Crystal & Case & Theory & Remark & Result \\
\hline
CoCl2(10-14) & reaction Co* + Cl* + HBr(g) → CoBr* + HCl(g) at a top Co atom (originally bonded to 5 Cl), 1.49 nm² cell & HSE06-D3(BJ)//r2SCAN+rVV10 & not checked against measurements & reaction energy of ligand uptake -0.16 eV \\
(110) silicon with a SiO$_2$ overlayer & Si dangling bond (backed by three Si, a centre of the Pb family) near the interface, z = 0.8 Å into Si, with z = 0 at interface 2 & HSE06 & one site in one model; this method failed its lab check & energy of the +1/0 charge transition level above the valence-band maximum of silicon 0.16 eV; trap depth below the Si conduction band, +1/0 transition 0.96 eV; (+1/0) charge transition level above the VBM of amorphous SiO$_2$ 3.76 eV; separation between the amorphous SiO$_2$ conduction-band edge and the +1/0 trap level, E$_C$ − E$_t$ 3.71 eV \\
O diffusion along the coincidence interface of Rh(111) with Ta-terminated WC-type TaN(0001) & matched at 16:13 surface cells, rotated by 13.9°, TaN strained by 1.5% and 1.5% & RPBE & the same calculation in r2SCAN missed its lab check; an idealized interface & barrier to interstitial diffusion of O along [$\bar{1}$01] 2.31 eV; barrier to interstitial diffusion of O along [1$\bar{2}$1] 2.31 eV \\
thermal ALD of Al3Sc on Al/Sc-terminated Al3Sc(111) from ScCp3, then AlH3(N(CH3)3) & doses: 10 Pa for 2 s then 100 Pa for 10 s, with 5 s purges & a mean-field microkinetic model on r2SCAN+rVV10//rev-vdW-DF2 (worse than guessing on published processes) & this model missed its lab check; the precursor already loosens a ligand as it lands; the model has no sink for the precursor's carbon, so any that stays limits growth; saturation is unsure, as dense layers rebuild the surface; the cycles deposit an excess of the co-reactant's metal; the co-reactant alone keeps depositing its own metal & net Al loading per cycle at T = 100 °C 64000 atoms/nm²; net Sc loading per cycle at T = 100 °C 0.00 atoms/nm² \\
reaction cyclo[C(CH2CH3)CH2CH2CHCH]* → EtCpH* + H* on Al/Ir-terminated IrAl(110) & EtCpH: 1-ethylcyclopentadiene & optB88-vdW//rev-vdW-DF2 & the same calculation in rev-vdW-DF2 missed its lab check; the barrier may be too low, as DFT didn't follow the whole path & transition-state energy relative to the adsorbed reactant 0.74 eV \\
the Hf vacancy on Hf/Si-terminated CuAl2-type Hf2Si(101) & ideal cut, lowest-energy termination & RPBE + transition-state theory with r2SCAN vibrations & the same calculation in r2SCAN missed its lab check on pure metals' adatoms; this ideal face wouldn't be stable in equilibrium; the path runs obliquely to this direction & log10 of the defect diffusivity perpendicular to [$\bar{1}$$\bar{1}$1] in cm²/s at 300 °C -22.2; common logarithm of the surface mass-transport product δD (cm³/s) across [$\bar{1}$$\bar{1}$1] in stoichiometric material at 100 °C -48.7; common logarithm of the surface mass-transport product δD (cm³/s) across [$\bar{1}$$\bar{1}$1] in stoichiometric material at 300 °C -35.0; common logarithm of the surface mass-transport product δD (cm³/s) across [$\bar{1}$$\bar{1}$1] in stoichiometric material at 400 °C -31.2 \\
AlH3(NMe3) adsorbed on bare Ru(0001) & non-dissociative adsorption, θ = 0.99 nm⁻² & r2SCAN+rVV10 & - & min. d(Al–Ru), adsorbate Al to surface Ru 2.42 Å; min. d(H–Ru), adsorbate H to surface Ru 1.69 Å; largest change in Al–H bond distance upon adsorption 0.263 Å; largest change in Al–N bond distance upon adsorption -0.061 Å \\
isolated Sc⁰–Pb⁰ atom pair & lowest-energy state found, classical scattering from the repulsive branch, as a function of c.m. collision energy & scalar-relativistic MP2 & not checked against measurements & momentum-transfer cross section at 100 eV 5.01 Å²; momentum-transfer cross section at 300 eV 3.04 Å²; momentum-transfer cross section at 1000 eV 1.63 Å²; momentum-transfer cross section at 3000 eV 0.856 Å² \\